Computed values

Formula	Space group	Functional	Result
cubic Cu₅Zr	F4̄3m	DFT-r2SCAN	mean atomic volume 13.2 Å^3/atom
monoclinic BeCoNb₄	C2	DFT-r2SCAN	theoretical density 8.03 g/cm^3; energy above the lowest-energy combination of other phases 27 meV per atom; cohesive energy 5.81 eV/atom; Fermi-level density of states 0.87 per eV per atom